Task: estimate the hybrid DFT (HSE06) result for a Ga-on-N antisite defect in hexagonal GaN (charge +2, spin 1, about C3v symmetry, nucleus: Ga with 4 N at 1.92 to 1.95 Å, 5.01 Å from the atom with the most spin, mean of 6 alike) (remark: the isotropic part lacks core polarization).
Answer: isotropic ⁶⁹Ga hyperfine coupling a 13.6 MHz and axial ⁶⁹Ga hyperfine coupling b (A∥ = a + 2b) 1.82 MHz

Task: estimate the DD-PBE0 on HSE06 geometries result for Li on the Zn site paired with Si on the Ga site in InGaZnO₄ (space group #10) (Ga and Zn ordered in rows, charge +1, spin 1/2, about C1 symmetry, nucleus: Ga with 4 O at 1.84 to 1.87 Å, 2.66 Å from the atom with the most spin) (remark: the isotropic part lacks core polarization).
Answer: isotropic ⁶⁹Ga hyperfine coupling a -31.3 MHz and axial ⁶⁹Ga hyperfine coupling b (A∥ = a + 2b) -0.23 MHz

Q: What does PBEsol on HSE06 geometries give for interstitial N in β-Ga₂O₃ (space group #12) (charge +2, spin 1/2, about C1 symmetry, nucleus: Ga with 6 O at 1.89 to 2.21 Å, 2.78 Å from the atom with the most spin) (remark: the isotropic part lacks core polarization)?
A: The isotropic ⁶⁹Ga hyperfine coupling a is 54.9 MHz and the axial ⁶⁹Ga hyperfine coupling b (A∥ = a + 2b) is 2.54 MHz.